Relaxed structures from a DFT study of these cases:
- interstitial S in TiSi2 (Fddd)
- a neutral Si vacancy in TiSi2 (Fddd)
- S trapped at a vacancy of Si in TiSi2 (Fddd)
- a neutral Ti vacancy in TiSi2 (Fddd)
- S trapped at a vacancy of Ti in TiSi2 (Fddd)
- S migration by the interstitial mechanism in TiSi2 (Fddd); at rest S takes a site of Si and pushes that atom out

They can include metastable forms, forms that only their symmetry keeps from distorting, and reference structures, such as a clean host or a free molecule. Many lattices were held, and may come from another functional. Learned potentials proposed many of the starting structures, and made any amorphous part.

A supercell (1 S, 64 Si and 32 Ti atoms), relaxed in r2SCAN:
97
Lattice="0 8.2339 8.5237 0 -8.2339 8.5237 9.5627 -8.2339 0" pbc="T T T"
Ti 4.776 -4.112 0.008
Si 8.344 -8.908 2.132
Si 5.99 -4.828 2.113
Si 3.577 -3.403 2.142
Ti 1.205 -2.051 2.142
Ti 8.344 -6.16 2.155
Si 1.219 0.677 2.169
Si 7.178 -9.568 4.256
Ti 4.745 -8.19 4.256
Ti 9.56 -8.235 4.265
Si 7.174 -6.903 4.268
Si 4.875 -5.396 4.256
Ti 2.393 -4.193 4.264
Ti 7.186 -4.127 4.257
Si 0.004 -2.77 4.255
Si 4.761 -2.787 4.252
Si 2.391 -1.335 4.268
Si 2.397 1.335 4.268
Si 0.007 2.763 4.262
Ti 1.296 -6.116 6.33
Si 8.349 -13.037 6.407
Ti 8.367 -10.288 6.39
Si 5.995 -8.97 6.371
Si 8.362 -7.53 6.384
Ti 5.981 -6.189 6.398
Si 8.366 -4.87 6.387
Si 3.636 -4.828 6.396
Si 1.198 -3.367 6.371
Si 5.969 -3.441 6.378
Ti 3.558 -2.082 6.396
Ti 8.38 -2.102 6.39
Si 1.189 -0.727 6.398
Si 3.56 0.721 6.397
Ti 1.196 2.044 6.39
Si 1.205 4.739 6.409
Si 3.685 -7.533 6.485
Si 5.725 -0.91 6.519
Si 7.18 -13.699 8.507
Si 7.171 -11.012 8.525
Si 4.78 -9.558 8.518
Si 9.559 -9.559 8.525
Ti 2.365 -8.238 8.508
Ti 7.172 -8.237 8.517
Si 9.539 -6.89 8.482
Si 7.166 -5.46 8.518
Si 2.451 -5.392 8.521
Ti 0.009 -4.058 8.51
Ti 4.784 -4.114 8.531
Ti 9.551 -4.139 8.523
Si 2.377 -2.778 8.525
Si 7.14 -2.807 8.525
Ti 2.38 0.008 8.529
Ti 7.179 0.008 8.459
Si 4.754 1.351 8.544
Si 2.388 2.768 8.543
Si 2.405 5.428 8.542
Si 4.798 -6.869 8.553
Si 9.488 -1.505 8.639
Si 4.711 -1.365 8.595
Si 0.201 -6.577 8.729
Si 8.365 -11.616 10.643
Ti 5.965 -10.287 10.645
Si 5.955 -7.566 10.617
Ti 8.385 -6.161 10.618
Ti 1.196 -2.048 10.65
Si 3.593 -0.723 10.64
Si 1.108 0.709 10.58
Si 5.979 0.721 10.645
Si 1.175 3.409 10.644
Si 3.58 -8.953 10.651
Si 8.371 -8.933 10.669
Ti 3.582 -6.164 10.66
Si 1.193 -4.807 10.659
Si 5.974 -4.815 10.653
Si 3.584 -3.376 10.656
Si 8.37 -3.381 10.655
Ti 5.976 -2.058 10.659
Ti 3.556 2.039 10.728
Si 6.974 -6.591 12.572
Si 7.214 -9.727 12.698
Si 2.484 -1.439 12.707
Ti 4.794 -8.232 12.792
Si 4.721 -5.402 12.788
Si 9.462 -5.401 12.802
Ti 2.396 -4.138 12.783
Ti 7.165 -4.061 12.792
Si 0.028 -2.823 12.77
Si 4.803 -2.787 12.783
Ti 0.06 0.02 12.841
S 2.399 1.298 12.797
Si 7.483 -7.946 14.303
Si 1.424 -1.073 14.792
Ti 5.915 -6.137 14.913
Si 3.573 -4.848 14.937
Si 5.982 -3.377 14.934
Ti 3.628 -2.092 14.917
Si 9.365 -7.97 15.542

A supercell (1 S, 64 Si and 32 Ti atoms), relaxed in r2SCAN:
97
Lattice="0 8.2339 8.5237 0 -8.2339 8.5237 9.5627 -8.2339 0" pbc="T T T"
Ti 4.779 -4.118 0.009
Si 1.133 0.706 2.05
Si 8.367 -8.953 2.15
Ti 8.366 -6.181 2.13
Si 5.978 -4.846 2.136
Si 3.594 -3.403 2.129
Ti 1.192 -2.053 2.127
Si 7.173 -9.54 4.265
Ti 4.785 -8.211 4.262
Si 7.171 -6.878 4.264
Si 4.788 -5.448 4.261
Si 9.474 -5.382 4.266
Ti 2.42 -4.105 4.262
Ti 7.167 -4.112 4.266
Si 4.786 -2.814 4.276
Si 0.002 -2.727 4.275
Si 2.365 -1.41 4.274
Ti 4.658 -0.06 4.256
Ti 0.053 0.043 4.259
S 2.396 1.282 4.265
Ti 1.213 2.025 6.329
Ti 8.357 -10.278 6.393
Si 5.972 -8.931 6.388
Si 3.578 -7.516 6.39
Si 8.377 -7.513 6.374
Ti 1.181 -6.177 6.378
Ti 5.976 -6.18 6.396
Si 3.584 -4.848 6.393
Si 8.348 -4.843 6.404
Si 1.209 -3.378 6.403
Si 5.969 -3.398 6.401
Ti 3.581 -2.054 6.391
Ti 8.369 -2.113 6.386
Si 1.182 -0.766 6.417
Si 5.996 -0.73 6.364
Si 1.191 4.833 6.389
Si 8.306 -12.916 6.489
Si 3.658 0.697 6.484
Si 9.56 -15.065 8.529
Si 7.152 -13.72 8.524
Si 7.176 -11.018 8.531
Si 4.785 -9.591 8.511
Si 9.553 -9.569 8.534
Ti 2.389 -8.244 8.516
Ti 7.19 -8.242 8.493
Si 9.561 -6.896 8.524
Si 4.738 -6.84 8.505
Si 2.392 -5.456 8.533
Si 7.189 -5.499 8.521
Ti 0.007 -4.117 8.531
Ti 4.764 -4.113 8.518
Si 2.388 -2.776 8.526
Si 7.166 -2.793 8.519
Si 4.775 -1.337 8.516
Ti 2.385 -0.003 8.529
Si 4.813 1.351 8.545
Si 2.378 2.724 8.515
Ti 0 4.118 8.509
Si 2.386 5.433 8.52
Si 0 6.871 8.529
Ti 7.149 -0.023 8.557
Si 5.774 -7.824 10.447
Si 6.05 -4.677 10.539
Si 3.528 -9.063 10.627
Si 1.175 -4.837 10.642
Si 3.565 -3.366 10.646
Si 8.4 -3.364 10.642
Ti 5.989 -2.03 10.647
Si 3.59 -0.705 10.649
Si 1.275 3.43 10.567
Si 8.366 -11.626 10.652
Ti 5.964 -10.347 10.662
Si 8.349 -8.94 10.672
Ti 3.574 -6.179 10.737
Ti 8.354 -6.176 10.712
Ti 1.193 -2.051 10.653
Si 1.203 0.715 10.655
Si 5.981 0.73 10.67
Ti 3.593 2.053 10.65
Si 6.179 -6.449 12.176
Si 0.252 2.992 12.643
Si 9.559 -11.023 12.77
Si 7.174 -9.598 12.78
Ti 2.352 -4.146 12.781
Ti 7.164 -4.066 12.783
Si 4.771 -2.625 12.763
Si 2.4 -1.332 12.774
Ti 0.057 -0.05 12.796
Si 2.413 1.334 12.782
Si 4.652 -5 12.932
Si 8.081 -6.448 13.393
Ti 5.966 -6.168 14.865
Si 5.948 -3.349 14.937
Ti 3.582 -2.053 14.922
Si 1.251 -0.774 14.922
Si 3.521 -4.835 15.003
Si 8.537 -7.821 15.12
